Calculated properties

Q: What does the study of a defect in HSE06 (with r2SCAN's lattice and size correction) give for interstitial H in Cd2OTe in I-42d?
A: The E_f(H_i⁺, E_F = E_VBM) from HSE06 referenced to H2(g) is -0.52 eV.

Task: estimate the the study of a defect in HSE06 (with r2SCAN+rVV10's lattice and size correction) result for interstitial H (H_i) in Hg2ZnSe3 in Cc, no. 9.
Answer: E_f(H_i⁺, E_F = E_VBM) from HSE06 referenced to H2(g) 0.63 eV